DFT results

Compound & Theory & Valence offset (film less substrate) [eV] & Conduction offset (film less substrate) [eV] \\
\hline
rhombohedral KYS$_{2}$(10$\bar{1}$4) deposited on SiC(110) [F$\bar{4}$3m] & r²SCAN+rVV10 with HSE06 band edges & -0.799 & 0.229 \\